When BiSb3SeTe5 [#8] is calculated with PBE+D3(BJ) (remark: doubtful: the gap is so narrow that the bands may be crossed or inverted), the calculated band gap is 0.08 eV.